r2SCAN+D3 gives Se0.476Te0.204Ge0.2Ga0.12 glass (remark: a learned potential made the glass) a formation energy per atom of -0.231 eV/atom.
r2SCAN with HSE06's shift gives Hf0.74Y0.15Si0.11O1.93 glass (remark: a learned potential made the glass) a calculated band gap energy by the Tauc method of 5.56 eV and a n(633 nm) of 2.008.